Computed values

According to HISS, Al on Ga's site with added H near the interface of amorphous SiO2 on β-Ga2O3(-201) (at a depth of 2.5 Å inside the β-Ga2O3, measured from interface 1) (remark: one site in one model; shallow levels aren't counted; its depth differs with its charge) has a stable charge with the Fermi level at the VBM of β-Ga2O3 of 3 e and a lowest-formation-energy charge state, EF at CBM of β-Ga2O3 of 1 e.